Computed values

langbeinite-type Rb2Cd2(SO4)3 was studied in r2SCAN, where its nearest neighbours (S–O) equals 1.47 Å, its nearest neighbours (Cd–O) equals 2.25 Å and its nearest neighbours (Rb–O) equals 3.00 Å.
CuS3Br (space group Pmna) was studied in r2SCAN, where its nearest neighbours (S–S) equals 2.08 Å, its nearest neighbours (Cu–S) equals 2.25 Å and its nearest neighbours (Cu–Br) equals 2.49 Å.
SrMg2Ag9 (space group R-3m, No. 166) was studied in r2SCAN, where its nearest neighbours (Ag–Ag) equals 2.72 Å, its nearest neighbours (Mg–Ag) equals 3.12 Å and its nearest neighbours (Sr–Ag) equals 3.23 Å.
Ti5WIn2 (space group I4/mmm, No. 139) was studied in r2SCAN, where its nearest neighbours (Ti–Ti) equals 2.76 Å, its nearest neighbours (Ti–W) equals 2.76 Å and its nearest neighbours (Ti–In) equals 2.93 Å.
LiNbBr6 (space group R-3) was studied in r²SCAN+rVV10, where its nearest neighbours (Nb–Br) equals 2.53 Å and its nearest neighbours (Li–Br) equals 2.72 Å.
La2PdPt3Al4 (space group P-4m2, No. 115) was studied in r2SCAN, where its nearest neighbours (Pt–Al) equals 2.50 Å, its nearest neighbours (Pd–Al) equals 2.52 Å and its nearest neighbours (La–Pt) equals 3.32 Å.
Sc4Hf3O12 (space group P1, No. 1) was studied in r2SCAN, where its nearest neighbours (Hf–O) equals 2.03 Å and its nearest neighbours (Sc–O) equals 2.05 Å.
Within r²SCAN+rVV10, Ag2WSe4 (space group I-42m, No. 121) is found to have a nearest neighbours (W–Se) of 2.37 Å and a nearest neighbours (Ag–Se) of 2.60 Å.
Within r2SCAN, Sr2MnUS5 (space group Cmc21) is found to have a nearest neighbours (Mn–S) of 2.32 Å, a nearest neighbours (U–S) of 2.64 Å and a nearest neighbours (Sr–S) of 2.97 Å.
LiSrBiS3 (space group P21/m, No. 11) was studied in r2SCAN, where its nearest neighbours (Li–S) equals 2.39 Å, its nearest neighbours (Bi–S) equals 2.80 Å and its nearest neighbours (Sr–S) equals 3.04 Å.
SrEuCdO2Cl2 (space group Cm, No. 8) was studied in r2SCAN, where its nearest neighbours (Cd–O) equals 2.03 Å, its nearest neighbours (Eu–O) equals 2.36 Å, its nearest neighbours (Sr–O) equals 2.39 Å and its nearest neighbours (Cd–Cl) equals 3.02 Å.
Within r²SCAN+rVV10, CaY2S4 (space group Fd-3m, No. 227) is found to have a nearest neighbours (Ca–S) of 2.69 Å and a nearest neighbours (Y–S) of 2.74 Å.
Within r²SCAN+rVV10, Y2In3NpTe6 (space group C2/m, No. 12) is found to have a nearest neighbours (Y–Te) of 3.09 Å, a nearest neighbours (Np–Te) of 3.15 Å and a nearest neighbours (In–Te) of 3.35 Å.
Y3CuIn5 (space group P-62m, No. 189) was studied in r2SCAN, where its nearest neighbours (Cu–In) equals 2.84 Å, its nearest neighbours (In–In) equals 2.93 Å and its nearest neighbours (Y–Cu) equals 2.97 Å.
Ca3Ag4Zn2 (space group C2/m, No. 12) was studied in r2SCAN, where its nearest neighbours (Ag–Zn) equals 2.60 Å and its nearest neighbours (Ca–Ag) equals 3.12 Å.
NiIrGa2 (space group P4/mmm, No. 123) was studied in r2SCAN, where its nearest neighbours (Ni–Ga) equals 2.50 Å and its nearest neighbours (Ir–Ga) equals 2.62 Å.